Relaxed structures from a DFT study of C on S's site next to a vacancy of S in WS2 (P63/mmc); 2H polytype, at the measured lattice

They can include metastable forms, forms that only their symmetry keeps from distorting, and reference structures, such as a clean host or a free molecule. Many lattices were held, and may come from another functional. Learned potentials proposed many of the starting structures, and made any amorphous part.

A supercell with the defect (1 C, 46 S and 24 W atoms, charge -1, net moment 1 μB), relaxed in r2SCAN:
71
Lattice="-9.459 5.4612 0 -9.459 -5.4612 0 3.153 0 12.323" pbc="T T T"
S -7.875 -4.558 1.513
S -12.604 -1.828 1.518
S -9.452 -1.827 1.518
S -6.298 -1.828 1.516
S -3.141 -1.826 1.516
S -14.181 0.903 1.517
S -11.028 0.903 1.517
S -7.875 0.903 1.516
S -4.721 0.902 1.516
S -1.569 0.898 1.516
S -9.457 3.634 1.513
S -6.297 3.632 1.513
W -9.451 -3.651 3.081
W -6.299 -3.65 3.081
W -14.182 -0.919 3.082
W -11.028 -0.918 3.083
W -7.874 -0.918 3.082
W -4.72 -0.919 3.081
W -1.567 -0.919 3.087
W -12.604 1.813 3.081
W -9.45 1.814 3.082
W -6.298 1.813 3.08
W -3.143 1.811 3.082
W -7.875 4.542 3.075
S -7.875 -4.563 4.647
S -12.606 -1.828 4.647
S -9.451 -1.828 4.647
S -6.299 -1.828 4.647
S -3.146 -1.828 4.649
S -14.182 0.903 4.646
S -11.028 0.904 4.647
S -7.875 0.903 4.646
S -4.722 0.903 4.646
S -1.567 0.904 4.649
S -9.445 3.635 4.649
S -6.303 3.635 4.645
S -9.424 -3.666 7.686
S -6.31 -3.656 7.675
S -14.235 -0.9 7.672
S -11.036 -0.913 7.67
S -7.882 -0.909 7.7
S -4.722 -0.905 7.669
S -1.518 -0.923 7.687
S -12.615 1.821 7.69
S -9.441 1.827 7.669
S -6.337 1.844 7.666
S -3.141 1.818 7.679
W -12.622 -1.807 9.229
W -9.474 -1.825 9.248
W -6.284 -1.817 9.243
W -3.147 -1.802 9.242
W -11.03 0.902 9.239
W -7.889 0.928 9.249
W -4.74 0.917 9.227
W -1.56 0.908 9.249
W -6.343 3.651 9.234
W -7.854 -4.488 9.291
W -14.203 0.914 9.251
W -9.455 3.595 9.274
C -7.903 4.584 9.977
S -9.462 -3.648 10.835
S -6.299 -3.63 10.841
S -14.235 -0.923 10.803
S -11.051 -0.914 10.81
S -7.88 -0.907 10.799
S -4.72 -0.891 10.808
S -1.549 -0.906 10.82
S -12.609 1.826 10.796
S -9.464 1.829 10.832
S -3.158 1.827 10.784
S -6.31 1.87 10.804

A supercell with the defect (1 C, 46 S and 24 W atoms, charge -1, net moment 1 μB), relaxed in HSE06:
71
Lattice="-9.459 5.4612 0 -9.459 -5.4612 0 3.153 0 12.323" pbc="T T T"
S -7.876 -4.56 1.527
S -12.604 -1.83 1.53
S -9.452 -1.829 1.53
S -6.298 -1.83 1.529
S -3.142 -1.828 1.529
S -14.182 0.901 1.53
S -11.028 0.902 1.529
S -7.875 0.901 1.529
S -4.721 0.9 1.529
S -1.569 0.897 1.529
S -9.456 3.633 1.527
S -6.298 3.631 1.527
W -9.451 -3.652 3.082
W -6.299 -3.651 3.082
W -14.182 -0.92 3.082
W -11.028 -0.919 3.083
W -7.875 -0.919 3.082
W -4.721 -0.921 3.082
W -1.567 -0.92 3.087
W -12.604 1.811 3.082
W -9.451 1.812 3.082
W -6.298 1.811 3.081
W -3.144 1.81 3.083
W -7.875 4.541 3.077
S -7.875 -4.565 4.635
S -12.605 -1.829 4.635
S -9.451 -1.83 4.635
S -6.299 -1.829 4.635
S -3.146 -1.83 4.637
S -14.182 0.901 4.634
S -11.028 0.902 4.635
S -7.875 0.902 4.634
S -4.722 0.901 4.635
S -1.567 0.902 4.637
S -9.446 3.633 4.637
S -6.302 3.633 4.634
S -9.425 -3.66 7.697
S -6.306 -3.649 7.686
S -14.231 -0.897 7.683
S -11.035 -0.911 7.683
S -7.881 -0.906 7.713
S -4.721 -0.903 7.682
S -1.522 -0.923 7.699
S -12.615 1.822 7.703
S -9.443 1.824 7.682
S -6.335 1.844 7.679
S -3.141 1.819 7.69
W -12.621 -1.807 9.228
W -9.473 -1.823 9.249
W -6.284 -1.814 9.243
W -3.148 -1.802 9.242
W -11.031 0.902 9.24
W -4.738 0.92 9.228
W -1.561 0.909 9.248
W -6.344 3.656 9.231
W -7.851 -4.487 9.289
W -14.202 0.915 9.251
W -7.888 0.931 9.25
W -9.455 3.595 9.275
C -7.905 4.586 9.971
S -9.463 -3.646 10.821
S -6.297 -3.626 10.829
S -14.234 -0.925 10.789
S -11.051 -0.913 10.798
S -7.88 -0.905 10.788
S -4.72 -0.889 10.796
S -1.552 -0.905 10.807
S -12.609 1.827 10.784
S -9.467 1.827 10.821
S -3.157 1.828 10.771
S -6.307 1.874 10.791

A supercell with the defect (1 C, 46 S and 24 W atoms, charge -1, net moment 1 μB), relaxed in PBEsol:
71
Lattice="-9.459 5.4612 0 -9.459 -5.4612 0 3.153 0 12.323" pbc="T T T"
S -7.876 -4.56 1.511
S -12.604 -1.83 1.517
S -9.452 -1.829 1.516
S -6.298 -1.829 1.515
S -3.143 -1.829 1.518
S -14.181 0.901 1.515
S -11.029 0.901 1.516
S -7.876 0.9 1.514
S -4.72 0.899 1.515
S -1.569 0.897 1.517
S -9.456 3.631 1.514
S -6.297 3.63 1.511
W -9.451 -3.652 3.081
W -6.3 -3.652 3.08
W -14.182 -0.921 3.081
W -11.028 -0.92 3.082
W -7.874 -0.92 3.082
W -4.721 -0.921 3.082
W -1.567 -0.921 3.087
W -12.604 1.81 3.083
W -9.45 1.81 3.081
W -6.298 1.81 3.079
W -3.143 1.809 3.083
W -7.874 4.54 3.075
S -7.875 -4.564 4.645
S -12.606 -1.83 4.648
S -9.452 -1.83 4.648
S -6.299 -1.831 4.647
S -14.184 0.9 4.647
S -11.028 0.901 4.648
S -7.874 0.902 4.647
S -4.723 0.901 4.647
S -9.446 3.632 4.648
S -6.301 3.632 4.644
S -3.146 -1.831 4.65
S -1.566 0.902 4.651
S -9.433 -3.655 7.686
S -6.323 -3.653 7.684
S -14.239 -0.906 7.678
S -11.04 -0.909 7.67
S -7.884 -0.909 7.702
S -4.724 -0.907 7.669
S -1.524 -0.915 7.683
S -12.621 1.822 7.687
S -9.437 1.822 7.665
S -6.334 1.827 7.664
S -3.141 1.82 7.683
W -12.624 -1.803 9.233
W -9.481 -1.818 9.249
W -6.286 -1.816 9.248
W -3.145 -1.801 9.237
W -11.03 0.908 9.234
W -4.739 0.913 9.229
W -6.343 3.629 9.237
W -7.875 -4.478 9.303
W -14.207 0.917 9.253
W -7.887 0.926 9.25
W -1.558 0.914 9.252
W -9.436 3.609 9.251
C -7.89 4.592 9.99
S -9.467 -3.633 10.842
S -6.297 -3.627 10.844
S -14.234 -0.918 10.804
S -11.054 -0.903 10.812
S -7.882 -0.906 10.804
S -4.715 -0.895 10.81
S -1.539 -0.913 10.81
S -12.608 1.83 10.792
S -9.465 1.845 10.82
S -3.159 1.829 10.787
S -6.304 1.86 10.809

A supercell with the defect (1 C, 46 S and 24 W atoms, charge -1, net moment 1 μB), relaxed in RPBE:
71
Lattice="-9.459 5.4612 0 -9.459 -5.4612 0 3.153 0 12.323" pbc="T T T"
S -7.876 -4.56 1.497
S -12.605 -1.828 1.501
S -9.453 -1.828 1.501
S -6.299 -1.83 1.499
S -3.141 -1.827 1.497
S -14.182 0.902 1.5
S -11.029 0.902 1.499
S -7.876 0.902 1.498
S -4.722 0.901 1.499
S -1.569 0.896 1.497
S -9.457 3.633 1.495
S -6.298 3.632 1.497
W -9.451 -3.653 3.081
W -6.301 -3.652 3.082
W -14.183 -0.92 3.083
W -11.028 -0.919 3.082
W -7.875 -0.919 3.082
W -4.721 -0.921 3.08
W -1.567 -0.92 3.086
W -12.604 1.812 3.081
W -9.451 1.813 3.081
W -6.299 1.812 3.081
W -3.143 1.81 3.081
W -7.875 4.541 3.076
S -7.876 -4.565 4.666
S -12.606 -1.829 4.664
S -9.452 -1.83 4.664
S -6.299 -1.829 4.664
S -3.146 -1.829 4.665
S -14.183 0.902 4.663
S -11.028 0.903 4.664
S -7.875 0.902 4.663
S -4.722 0.902 4.663
S -1.568 0.902 4.666
S -9.446 3.634 4.667
S -6.304 3.634 4.665
S -9.433 1.829 7.646
S -6.338 1.836 7.645
S -9.428 -3.665 7.668
S -6.324 -3.661 7.663
S -14.246 -0.906 7.659
S -11.04 -0.911 7.651
S -7.883 -0.911 7.682
S -4.723 -0.908 7.65
S -1.513 -0.917 7.666
S -12.619 1.822 7.669
S -3.141 1.819 7.664
W -12.626 -1.804 9.23
W -9.478 -1.822 9.246
W -6.286 -1.819 9.243
W -3.142 -1.801 9.236
W -11.028 0.909 9.232
W -7.887 0.926 9.247
W -4.741 0.915 9.226
W -6.348 3.634 9.24
W -7.871 -4.485 9.304
W -14.207 0.916 9.251
W -1.557 0.912 9.251
W -9.433 3.608 9.258
C -7.892 4.59 10.023
S -14.235 -0.918 10.821
S -11.052 -0.905 10.823
S -7.881 -0.908 10.816
S -4.716 -0.895 10.822
S -1.538 -0.912 10.829
S -12.607 1.829 10.806
S -9.463 1.842 10.838
S -3.159 1.829 10.8
S -6.306 1.862 10.824
S -9.466 -3.637 10.857
S -6.297 -3.63 10.86
